Simulation summary

## gas-phase oxidative addition RhCp + CH4 → RhH(CH3)Cp
transition-state theory with Eckart tunneling on ωB97M-V//ωB97X-D3(BJ) results
remark: this method missed its lab check on rates; needs a change of spin, so may be far slower; may be far slower at low pressure
log₁₀ reaction probability per collision (100 °C, singlet surface, high-pressure limit): -5.7
log₁₀ reaction probability per collision (200 °C, singlet surface, high-pressure limit): -5.2
log₁₀ reaction probability per collision (300 °C, singlet surface, high-pressure limit): -4.9
log₁₀ reaction probability per collision (400 °C, singlet surface, high-pressure limit): -4.7